{"formula": "vacancy-compensated Sc-doped Pca2₁ HfO₂, Sc on 6.25% of cation sites and vacancies on 1.56% of O sites", "case": "(111) film at +1% biaxial strain, one quasi-random Hf30Sc2O63 cell, uniform polarization reversal with oxygen crossing the cation planes, through Pbcm", "xc": "r2SCAN+rVV10", "transition-state volume per cation [Å3]": 32.99, "calculated energy band gap (at the transition state) [eV]": 3.86}
{"formula": "vacancy-compensated Ba-doped Pca2₁ Hf₀.₅Zr₀.₅O₂, Ba on 3.12% of cation sites and vacancies on 1.56% of O sites", "case": "clamped to the polar phase's (001) plane at -1% biaxial strain, in its own lowest orientation, one quasi-random Zr16Hf15BaO63 cell", "xc": "r2SCAN+rVV10", "volume per cation site [Å3]": 33.37, "mean in-plane stress (tensile positive) [GPa]": -4.5}
{"formula": "Mg-Ge co-doped wurtzite AlN with 25% Mg and 25% Ge on the cation sites", "case": "stress-free, one quasi-random Al24Mg12Ge12N48 cell, uniform polarization reversal through the layered hexagonal structure", "xc": "r2SCAN+rVV10", "transition-state volume per cation [Å3]": 20.79, "c/a ratio at the transition state": 1.277, "calculated energy band gap (at the transition state) [eV]": 1.46}
{"formula": "Sr-Sn co-doped wurtzite GaN with 16.7% Sr and 16.7% Sn on the cation sites", "case": "stress-free, one quasi-random Ga32Sr8Sn8N48 cell, uniform polarization reversal through the layered hexagonal structure", "xc": "r2SCAN+rVV10", "transition-state volume per cation [Å3]": 26.24, "c/a ratio at the transition state": 1.406, "calculated energy band gap (at the transition state) [eV]": 0.59}